Calculated properties

Compound  System  Method  Remark  Result
SiO₂/Si₀.₇₅Ge₀.₂₅(001) stack with the Si₀.₇₅Ge₀.₂₅ coherently strained to silicon  Si atom (bonded to 3 Si at 2.32 to 2.36 Å and 1 Ge at 2.39 Å; 3.8 Å from the defect's centre; 7.8 Å into the Si0.75Ge0.25 from the interface) at a Ge vacancy (charge -1; spin moment 1 μB; 7.7 Å into the Si0.75Ge0.25 from the interface) in a stack  PBEsol ΔSCF on HSE06 geometries  atoms' shifts narrowly missed their lab check; one small model of the interface; the alloy is an ordered stand-in; the frozen core made Si's shifts 12% too large in test molecules  initial-state contribution to the Si 2p core-level shift relative to the same atom without the defect -0.46 eV; Si 2p chemical shift due to final-state effects, relative to the same atom in the defect-free system -0.03 eV
SiO₂/Si(001) stack (structure 3)  Si atom (bonded to 1 H at 1.48 Å and 3 Si at 2.32 to 2.33 Å; bonded to the added H; 2.1 Å into the Si from the interface) at a Si vacancy with added 2 H (charge -1; spin moment 1 μB; 3.4 Å into the Si from the interface) in a stack  PBEsol ΔSCF on HSE06 geometries  atoms' shifts narrowly missed their lab check; one small model of the interface; the frozen core made Si's shifts 12% too large in test molecules  initial-state contribution to the Si 2p core-level shift relative to the same atom without the defect -0.55 eV; Si 2p chemical shift due to final-state effects, relative to the same atom in the defect-free system 0.19 eV
Si₃N₄/Si(001) interface  Si atom (bonded to 4 Si at 2.35 to 2.42 Å; 2.3 Å from the defect's centre; 7.8 Å into the Si from the other interface) at a Si vacancy (charge -1; spin moment 1 μB; 9.3 Å into the Si from the interface) in a stack  PBEsol ΔSCF on HSE06 geometries  atoms' shifts narrowly missed their lab check; one small model of the interface; the frozen core made Si's shifts 12% too large in test molecules  silicon 2p chemical shift excluding final-state screening, referred to the average photoemission line inside the Si without the defect -0.22 eV; core-hole relaxation contribution to the Si 2p photoelectron binding-energy shift, with zero at the mean line inside the defect-free silicon -0.10 eV
fully strained Si₀.₅Ge₀.₅ epilayer on (001)-oriented silicon  Si atom (bonded to 2 Si at 2.38 Å and 1 Ge at 2.56 Å; 2.0 Å from the defect's centre; 0.7 Å into the Si from the interface) at a Si vacancy (charge -1; spin moment 1 μB; 0.7 Å into the Si0.5Ge0.5 from the interface) in a stack  PBEsol ΔSCF on HSE06 geometries  atoms' shifts narrowly missed their lab check; one small model of the interface; the frozen core made Si's shifts 12% too large in test molecules; includes this model's interface dipole  initial-state term of the Si 2p XPS chemical shift, measured from the mean peak position within the Si₀.₅Ge₀.₅ layer of the defect-free model 0.26 eV